DFT results

| Compound | Space group | Functional | ΔHf [eV atom⁻¹] |
|---|---|---|---|
| Nb5H4 | Cccm, No. 66 | DFT (r2SCAN) | -0.27 |
| MoTl2F5 | C2/c, No. 15 | hybrid DFT (HSE06) | -2.21 |